H-terminated Ge(110) (one H per surface Ge atom), etch step (*Ge)(*GeH)2GeF + HF(g) + NH3(g) → (*Ge)(*GeH)GeF2 + *GeH2 + NH3(g) (HF breaking the Ge-Ge chain bond, with NH3 as the proton's relay), 1.36 nm² surface cell / r²SCAN+rVV10 / new Ge-F bond length in the product 1.76 Å / new Ge-H bond length in the product 1.55 Å
Si0.5Ge0.5(100)-(2×1), with one F on each dimer atom, etch step (*Ge)2(*SiF)GeF + HF(g) → (*Ge)(*SiF)GeF2 + *GeH (HF breaking the Ge-Ge back bond), 1.22 nm² cell / r²SCAN+rVV10 (remark: one random arrangement of the alloy) / new Ge–F bond length in the product 1.73 Å / new Ge–H bond length in the product 1.53 Å
mono-F-terminated Si(100)-(2×1) (one F bonded to each dimer atom), etch step (*Si)2(*SiF)GeF + F(g) → (*Si)2GeF2 + *SiF• (F• breaking the Ge-Si dimer bond, from the Ge side; Ge in place of the reacting Si atom), 1.18 nm² surface cell / r²SCAN+rVV10 / new Ge–F bond length in the product 1.76 Å